| compound | space group | functional | remark | heat of formation [eV atom⁻¹] | measured |
|---|---|---|---|---|---|
| Ir2Pt7 | P-31m | AM05 | - | 0.05 | - |
| LiCd2ScTe4 | I-42m | HSE06 | doubtful: it includes the strain energy of another functional's geometry | -0.88 | - |
| delta-Ni2Al3 | P-3m1 | HSE06 | - | -0.68 | formation enthalpy = -282.6 kJ/mol, or -0.5858 eV/atom (δ) |
| AuCu2Al | P21/m | TM | doubtful: it includes the strain energy of another functional's geometry | -0.17 | - |
| CoCuSb3 | P63mc | MACE-MPA-0 (machine-learned potential) | - | 0.03 | - |
| GaAlAs2 | Pmm2 | r²SCAN | - | -0.54 | - |
| Co3NiGe4 | Pm | r²SCAN | - | -0.15 | - |
| In3BAs4 | Amm2 | MACE-MPA-0 (machine-learned potential) | - | 0.03 | - |
| In5NAs4 | I4/mmm | r²SCAN | - | 0.03 | - |
| Y4PdPtN4 | Cmmm | r²SCAN | - | -1.65 | - |
| HfZr2NbSe8 | P2/m | PET-OMat-S (machine-learned potential) | doubtful: it includes the strain energy of another functional's geometry | -1.18 | - |
| Nb4HgC2As | P-6m2 | BEEF-vdW | - | -0.49 | - |
| V2Fe | P-3m1 | r2SCAN-L | doubtful: it includes the strain energy of another functional's geometry | -0.12 | - |
| PtNi2Si6 | I4/mmm | GGA-PBEsol | - | -0.45 | - |
| HfV3O6 | R-3 | GGA-PBEsol | - | -2.69 | - |
| Mg3S2Se | R3m | r2SCAN+SOC | - | -1.59 | - |
| Y4CdAuZn2 | Pmm2 | r2SCAN+rVV10 | doubtful: it includes the strain energy of another functional's geometry | -0.54 | - |
| Pt2NiAgAl8 | P2/m | MACE-MPA-0 (machine-learned potential) | - | -0.40 | - |
| Hf3PN | Cmcm | optB88-vdW | doubtful: it includes the strain energy of another functional's geometry | -1.43 | - |
| PtPdAgGa | P4mm | LDA | - | -0.44 | - |
| Ga8As3Sb5 | P3m1 | SevenNet-0 (machine-learned potential) | - | -0.20 | - |
| ordered GeS1.5Se0.5 | Pm | revTPSS | doubtful: it includes the strain energy of another functional's geometry | -0.24 | - |
| HHgOF | Pmn2_1 | r²SCAN | - | -1.09 | - |
| NbMoCo6 | P-6m2 | GGA-PBEsol | - | -0.17 | - |